{"compound": "Au7Cu2", "space_group": "P-62m", "method": "PET-OMAD-S (machine-learned potential)", "remark": "without LO-TO splitting", "highest-frequency Γ mode without LO–TO splitting [1/cm]": 175}
{"compound": "Hf2ZrC2N", "space_group": "P-3m1", "method": "PET-OMat-S (machine-learned potential)", "remark": "without LO-TO splitting", "highest-frequency Γ mode without LO–TO splitting [1/cm]": 633}